MgHg$_2$Se$_2$S (space group Cmc2$_1$, no. 36) by HSE06 → calculated band gap 1.28 eV